Simulation summary

Q: What does r²SCAN shifted to the HSE06 gap give for BaCe(PO4)2 (C2/c)?
A: The refractive index at 589 nm nearly normal to the bc plane is 1.91, the refractive index at 589 nm at 3° to the c axis is 2.02 and the n (E ∥ b, λ = 589 nm) is 2.06.

Q: What does r2SCAN give for SmHP4O12 (P-1)?
A: The average Bader charge of Sm is 2.40 e, the average Bader charge of H is 0.68 e, the average Bader charge of P is 3.89 e and the average Bader charge of O is -1.55 e.

Task: estimate the r²SCAN+U shifted to the HSE06 gap result for SrV3O7 (Pmmn).
Answer: photon energy hν at the 1 per micron onset of direct absorption 3.87 eV, theoretical E_onset − Eg 0.13 eV, photon energy hν at the 10 per micron onset of direct absorption 6.43 eV, 589 nm absorption coefficient due to k-conserving transitions 0.00 per μm and ideal solar cell efficiency η (thickness L = 0.5 μm, direct absorption) 0.1 %

Q: What does HSE06 give for Tl2Dy2NpS6 (C2/m) (remark: 4f levels left out)?
A: The theoretical Eg is 2.18 eV.